Simulation summary

r²SCAN+rVV10, against HSE06's band edges predicts that N_O in Lu₂O₂Se (lutetium oxyselenide) (P6₃/mmc) has a dopant acceptor level above the VBM of 0.12 eV and an ionisation energy of the defect's deepest level with respect to the closer band edge of 0.12 eV.
r²SCAN+rVV10, against HSE06's band edges predicts that K_Ba in Na₄Li₃Ba₈AgTe₈F₈ (P-42m) has a dopant acceptor level above the VBM of 0.31 eV and an ionisation energy of the defect's deepest level with respect to the closer band edge of 0.31 eV.